DFT results

Q: What does DD-PBE0 on HSE06 geometries give for Ta_Al in wurtzite AlN (charge -1, spin 3/2, about Cs symmetry, nucleus: Al with 4 N at 1.86 to 1.95 Å, 2.93 Å from the atom with the most spin, mean of 2 alike) (remark: sensitive to the k-mesh)?
A: The quadrupole coupling eQVzz/h of ²⁷Al is -4.85 MHz and the net spin on the atom (in its Voronoi cell) is 0.140 electrons.